DFT results

DFT-LDA run on LaNiCu11 (P-1), neutral Cu vacancy (next to 8 Cu and 2 Ni), 26-atom cell finished: average DOS within approximately ±0.4 eV of the Fermi level = 0.396 states/eV per atom
DFT-LDA run on CaCu₆Sb₄ (calcium copper antimonide) (P3), neutral calcium on the antimony site (9-fold site), periodic cell with 33 atoms finished: average DOS within approximately ±0.4 eV of the Fermi level = 0.362 states/eV per atom
BEEF-vdW run on ZrZnInAl (Pmmm), neutral In-on-Al antisite, 32-atom cell finished: average DOS within approximately ±0.4 eV of the Fermi level = 0.282 states/eV per atom
r2SCAN meta-GGA run on SrCu₂Al₃ intermetallic (P6/mmm) (remark: doubtful) finished: average DOS within approximately ±0.4 eV of the Fermi level = 0.311 states/eV per atom
DFT (PBEsol) run on Ru₅Al₆ intermetallic (C2/m), neutral ruthenium self-interstitial, periodic cell with 33 atoms (remark: doubtful: it relaxed to a cell whose proportions differ from the given one's by over 8%) finished: average DOS within approximately ±0.4 eV of the Fermi level = 0.736 states/eV per atom
r2SCAN+SOC run on Ba2Zn6In (P-3m1) finished: average DOS within approximately ±0.4 eV of the Fermi level = 0.490 states/eV per atom
HSE06+D3(BJ) run on Nb₂Sn₄S₆Se₅Cl (P3m1), dopants on mutually distant sites (remark: doubtful: the average over energy may be far from the value at the Fermi level itself, and can even change the other way) finished: average DOS within approximately ±0.4 eV of the Fermi level = 0.053 states/eV per atom
SCAN+rVV10 run on SnSi₆C₄Ge₃ (Cm), neutral missing silicon atom (site 3 of 6), periodic cell with 42 atoms finished: average DOS within approximately ±0.4 eV of the Fermi level = 0.139 states/eV per atom